## hydroxylated α-cristobalite SiO2(101) (single silanols, 4.9 OH/nm²), C atom (in C5O5W; bonded to O and W; C-O 1.15 Å, C-W 1.96 Å) of the adsorbed product of the step W(CO)6 → W(CO)5* + CO, coverage 0.61 per nm²
HSE06 ΔSCF on r2SCAN+rVV10 geometries results
remark: its lab check passed, but had no case like this; the product may have lower forms
C 1s BE (vs. E_vac of the adsorbate-free surface, one-point calibration to experiment): 292.07 eV

## (001) facet of monoclinic-phase HfO2, fluorinated to 7.6 bridging F per nm², C atom (bonded to 3 F and C; C-F 1.33 to 1.37 Å, C-C 1.52 Å) of intact adsorbed hexafluoroacetylacetone (enol), coverage 0.95 per nm²
HSE06 ΔSCF on r2SCAN+rVV10 geometries results
remark: its lab check passed, but had no case like this; one of several forms of this termination; the surface is metastable, as it has a lower form; at best metastable, as a reacted form is lower
C 1s BE (vs. E_vac of the adsorbate-free surface, one-point calibration to experiment): 297.92 eV

## α-Al2O3 (0001) (hydroxylated, bridging OH: 15.3 nm⁻²), C atom (bonded to 3 H and N; one of 6 alike) of intact adsorbed Ta(NtBu)(NMe2)3, coverage 0.73 per nm²
HSE06 ΔSCF on r2SCAN+rVV10 geometries results
remark: its lab check passed, but had no case like this
C 1s BE (vs. E_vac of the adsorbate-free surface, one-point calibration to experiment): 289.76 eV